First-principles data

A Zn atom (bonded to 5 O; to 4 O without the defect; 3.71 Å from the defect) at interstitial H (charge +1; as a hydroxyl; nearest metals Ga at 2.5 Å, In at 2.7 Å, Zn at 3.0 Å, In at 3.2 Å and Ga at 3.6 Å) in a-InGaZnO4 (cooling rate 270 K/ps) was studied in HSE06 on r²SCAN geometries (remark: such values missed their lab check; a learned potential made the glass), where its ⁶⁷Zn quadrupole coupling C_Q (eQV_zz/h) equals 24.0 MHz.